Simulation summary

* F-for-O substitution in amorphous In-Ga oxide with 3 In to every 1 Ga, where the host O had bonds of 1.95 Å to Ga and 2.14, 2.26 and 2.45 Å to In, Fermi level at the bottom of the conduction band, with respect to 1/2 F2 and 1/2 O2: HSE (remark: a learned potential made the glass; not checked against measurements; one site in one model; includes a lasting rearrangement of the glass) formation energy (charge +1) -1.27 eV
* MeCp-precovered Rh(111) (1.9 ligands/nm²) with adsorbed CH3CH2O, lateral cell area: 1.57 nm²: rev-vdW-DF2 (remark: this method missed its lab check on clean surfaces) formation energy (against CH4(g), H2O(g) and H2(g)) 1.37 eV
* interstitial C defect in the near-interface region of an Al2O3/4H-SiC(0001) stack, 1.1 Å into the amorphous Al2O3 from interface 1, the Si face, (0001), of 4H-SiC against Al2O3, bonded to 1 Al + 2 O at charge +2, bonded to 3 Al + 1 O at charge -2, Fermi level at the VBM of 4H-SiC, against graphite: r²SCAN (remark: one site in one model; includes a wider rearrangement of the stack; the defect moves or rebonds away from this site; not converged with the cell's size; its depth differs with its charge; not checked against measurements) formation energy (charge -2) 8.00 eV
* interstitial O2 in a-InGaZnO with In:Ga:Zn = 5:1:6, for E_F at the CB minimum and a reservoir of O2 gas, at the edge of a void where it settles at charge 0 as triplet O2, one O having zero metal coordination and its partner attached to Zn at 2.32 Å: HSE (remark: a learned potential made the glass; not checked against measurements, and a related check on crystals missed; without dispersion; one site in one model) formation energy (charge -1) 0.58 eV
* Ga on Si's site near the interface of SiO2 on the polar faces of Al0.25Ga0.75N, 5.8 Å into the amorphous SiO2 from interface 2, the N face, (000-1), of Al0.25Ga0.75N against SiO2, at a site bonded to 4 O, Fermi level at the VBM of Al0.25Ga0.75N, against α-Ga and Si: r²SCAN (remark: one site in one model; includes a wider rearrangement of the stack; not checked against measurements) formation energy (charge +1) 5.52 eV
* CH3CCHC(CH3)O/NiAl(100) (Al-terminated): RPBE//rev-vdW-DF2 (remark: the same calculation in rev-vdW-DF2 missed its lab check) formation energy (against CH4(g), H2O(g) and H2(g)) 4.35 eV
* vacancy on the C site near the interface of SiO2 on the polar faces of 4H-polytype SiC, model 3, 1.2 Å into the 4H-SiC from interface 1, the Si face, (0001), of 4H-SiC against SiO2, at a site bonded to 4 Si, Fermi level at the VBM of 4H-SiC, against graphite: HISS (remark: one site in one model; not converged with the cell's size; not checked against measurements) formation energy (charge -2) 11.21 eV
* atomic H adsorbed on Ru(10-15) precovered with 1.8 (Cp) per nm², 1.69 nm² cell: RPBE//rev-vdW-DF2 (remark: the same calculation in rev-vdW-DF2 missed its lab check on clean surfaces) formation energy (against H2(g)) -0.51 eV